[r2SCAN on HSE06 geometries] quartz (SiO2) (space group P3221), defect pair of Al at the Si position and F in an interstitial position, charge -1, spin 1/2, about C1 symmetry, nucleus: Si with 4 O at 1.59 to 1.62 Å, 3.14 Å from the atom with the most spin (remark: the isotropic part lacks core polarization): isotropic HFCC of ²⁹Si = 0.64 MHz, ²⁹Si anisotropic HFCC A_aniso (A∥ = A_iso + 2A_aniso) = -0.51 MHz
[HSE06] diamond cubic Si, defect pair of a monovacancy and F in an interstitial position, charge 0, spin 1/2, about Cs symmetry, nucleus: Si with 4 Si at 2.35 to 2.36 Å, 3.74 Å from the atom with the most spin, mean of 2 alike (remark: the isotropic part lacks core polarization): isotropic HFCC of ²⁹Si = -32.5 MHz, ²⁹Si anisotropic HFCC A_aniso (A∥ = A_iso + 2A_aniso) = -3.80 MHz